With r²SCAN+rVV10, we obtain for RbSmO2 (10-14) [R-3m] on a CuGaSe2 (110) [I-42d] substrate a work of separation of 0.660 J/m², a shortest distance across of 1.81 Å and an interface dipole of -2.02 eV.
Calculations on Pnma GeS(100) on Pbcn AlTaO4(010), fit 2 with r²SCAN+rVV10 with HSE06 band edges yield a valence offset (film less substrate) of 2.75 eV and a conduction offset (film less substrate) of -0.544 eV.
Calculations on Co (111) [Fm-3m] deposited on SrZnO2 (001) [Pnma] with r²SCAN+rVV10 with HSE06 band edges (remark: this method failed a lab check: a barrier's change between two metals on one substrate) yield an electron barrier of 0.798 eV and a hole barrier of 3.06 eV.
Calculations on Ba7Bi3O2 in I4/mmm with r2SCAN yield a bulk modulus of 35 GPa.